Simulation summary

- PbSiCSn in P3m1, at 2 GPa: r2SCAN+rVV10 (remark: doubtful) D(E) averaged from about 0.2 eV below to about 0.2 eV above EF 0.285 states/eV per atom
- ZnSnS2 in P4mm: DFT (LDA) (remark: doubtful) D(E) averaged from about 0.2 eV below to about 0.2 eV above EF 0.220 states/eV per atom
- AgAl4 in P-6m2, -1% biaxial strain in the (11-20) plane: revPBE D(E) averaged from about 0.2 eV below to about 0.2 eV above EF 0.367 states/eV per atom
- HfZr4CN4 in R-3m: DFT-PBE D(E) averaged from about 0.2 eV below to about 0.2 eV above EF 0.298 states/eV per atom
- rhombohedral GaBAsSb in R3m: rev-vdW-DF2 D(E) averaged from about 0.2 eV below to about 0.2 eV above EF 0.384 states/eV per atom
- rhombohedral ordered Hf0.5Zr0.5C in R-3m: SCAN D(E) averaged from about 0.2 eV below to about 0.2 eV above EF 0.130 states/eV per atom
- orthorhombic V2Hf3N5 in Immm: DFT (r2SCAN) D(E) averaged from about 0.2 eV below to about 0.2 eV above EF 0.337 states/eV per atom
- Ti3Hf2C2N3 in R3m: DFT (r2SCAN) D(E) averaged from about 0.2 eV below to about 0.2 eV above EF 0.259 states/eV per atom
- AlB2-type ZrB2: DFT (LDA) D(E) averaged from about 0.2 eV below to about 0.2 eV above EF 0.104 states/eV per atom
- tetragonal WHfC2 in P4/mmm: DFT (r2SCAN) D(E) averaged from about 0.2 eV below to about 0.2 eV above EF 0.340 states/eV per atom, Fermi velocity averaged over the Fermi surface 7.996 10⁵ m/s
- trigonal SnVS2Se2 in P3m1: DFT (LDA) D(E) averaged from about 0.2 eV below to about 0.2 eV above EF 0.409 states/eV per atom, spin polarisation near the Fermi level 68.76 %, maximum spin magnetic moment on a single atom 1.063 μB
- TiN, +1% uniaxial strain along [110]: DFT-PBE D(E) averaged from about 0.2 eV below to about 0.2 eV above EF 0.432 states/eV per atom, Fermi velocity averaged over the Fermi surface 6.900 10⁵ m/s, strain energy per atom 1.181 meV per atom, uniaxial stress (tension positive) 4.290 GPa
- tetragonal SnTaSr2O6 in P4/mmm: LAK D(E) averaged from about 0.2 eV below to about 0.2 eV above EF 0.218 states/eV per atom
- Ti4InAlO2 in P-6m2: DFT (LDA) D(E) averaged from about 0.2 eV below to about 0.2 eV above EF 0.668 states/eV per atom
- orthorhombic SnAg3 in Pmmn, on the lattice of Cu3Sn: rSCAN D(E) averaged from about 0.2 eV below to about 0.2 eV above EF 0.215 states/eV per atom
- monoclinic PtWS4 in P2/m, on the lattice of WPtSe4: DFT-PBE D(E) averaged from about 0.2 eV below to about 0.2 eV above EF 0.466 states/eV per atom